DFT results

With r²SCAN+rVV10, we obtain for Tl3Mn2ScTe6 (C2/m) an electronic density of states at the Fermi level N(EF) of 0.39 per eV per atom. With DFT-r2SCAN, we obtain for Ag2Mg7Ca3 (No. 166) a plasma frequency of 4.71 eV, an rms band velocity at the Fermi level of 6.31 ×10⁵ m/s, an electrical resistivity times electron MFP of 15.5 ×10⁻¹⁶ Ω m², a lowest plasma frequency ωp of 4.48 eV, a maximum plasma energy ħω_p of 5.14 eV and a resistivity × MFP along the best axis of 13.2 ×10⁻¹⁶ Ω m².